Computed values

Experiment gives undoped BN (hexagonal, P63/mmc) a band gap of 5.8 eV (direct). Within vdW-DF-cx, Si replacing N (Si_N) in w-boron nitride (#186) (1 of 18 replaced) is found to have a computed maximum bandgap in the neighbourhood of the Fermi energy of 3.187 eV and a computed gap between the highest occupied and lowest unoccupied levels of 0.000 eV.
A sheet of BiSb3Se2Te4 was studied in DFT-LDA, where its computed maximum bandgap in the neighbourhood of the Fermi energy equals 0.604 eV and its computed gap between the highest occupied and lowest unoccupied levels equals 0.604 eV.